Calculated properties

* a free-standing (101) film of 8 cation layers cut from polar orthorhombic (Pca21) Hf0.5Zr0.5O2, polar axis c, Hf and Zr in alternate planes, with 1 × (O added as a peroxide) on each face per 37 Å² cell: HSE06 on r2SCAN+rVV10 geometries (remark: not checked against measurements; it may have no barrier to the lower form; only metastable; the k-mesh can miss a band edge) depth of the bulk conduction band minimum below the vacuum level of the positive polar face 1.34 eV, depth of the bulk conduction band minimum below the vacuum level of the negative polar face 3.70 eV
* vacuum-separated HfO2 (101) slab containing 8 cation planes and constructed from the non-centrosymmetric orthorhombic structure (space group Pca2_1), polar axis c, at -1.5% biaxial strain, bare: HSE06 on r2SCAN+rVV10 geometries (remark: not checked against measurements; it may have no barrier to the lower form; only metastable; the k-mesh can miss a band edge) depth of the bulk conduction band minimum below the vacuum level of the positive polar face -0.08 eV, depth of the bulk conduction band minimum below the vacuum level of the negative polar face 2.94 eV
* a free-standing (111) film of 6 cation layers cut from brookite (Pbca) TiO2, indexed on a 9.2 × 5.4 × 5.1 Å cell, bare: r2SCAN+rVV10 (remark: not checked against measurements; the k-mesh can miss a band edge) electron affinity (EA) based on the bulk conduction band edge, averaged over the top and bottom surfaces 4.88 eV
* unsupported (0001) nanosheet of 10 cation layers taken from the wurtzite polymorph of ZnO (P6_3mc), 2×2 cell, with 2 × (F⁻ added on the positive face and H⁺ added on the negative face) per 36 Å² cell: one-shot HSE06 on r2SCAN+rVV10 orbitals and geometries (remark: not checked against measurements; sensitive to the arrangement of H; the k-mesh can miss a band edge) depth of the bulk conduction band minimum below the vacuum level of the positive polar face 5.62 eV, depth of the bulk conduction band minimum below the vacuum level of the negative polar face 3.14 eV